Calculated properties

| compound | symmetry | system | method | result |
|---|---|---|---|---|
| Ga3AsP2O12 | #5 | - | GGA-PBEsol | calculated minimum vertical band gap 3.906 eV |
| ordered Hg0.5Zn0.5Se0.5Te0.5 | #160 | -1% biaxial strain parallel to (10-10) | Stillinger-Weber (force field) | average volume per atom 27.9 Å^3/atom |
| intermetallic AuAg9In2 | #123 | -1.2% biaxial strain parallel to (100) | GGA-PBEsol | cell length c 12.01 Å; ρ 11.24 g/cm3; average nearest-neighbour interatomic distance 2.851 Å; smallest first-neighbour distance of gold 2.824 Å; distance from gold to the furthest atom in its first coordination sphere 2.932 Å; strain component in the direction normal to (100) 1.471 % |
| Pd3Bi2AlCl2 | I-4m2 | at 0.5 GPa | PBE+D3(BJ) | average volume per atom 21.5 Å^3/atom |